Simulation summary

The reaction Mo(CO)6 → Mo(CO)5* + CO on fluorine-functionalized amorphous HfO₂ at a coverage of 6.7 F/nm² (1.19 nm² periodic slab, gas held at 10 Pa) was studied in transition-state theory on r²SCAN+rVV10 (remark: this method missed its lab check on sticking probabilities; includes a rearrangement of the surface; one patch of a glass that a learned potential made; the slab has a lower form), where its Arrhenius activation energy Ea with the adsorbed state as initial state, T = 250 °C equals 1.37 eV, its log10 of the frequency factor for reaction of the adsorbed molecule in s⁻¹ at 250 °C equals 12.9 and its log10 of the rate constant from the adsorbed state in s⁻¹ at 250 °C equals -0.3.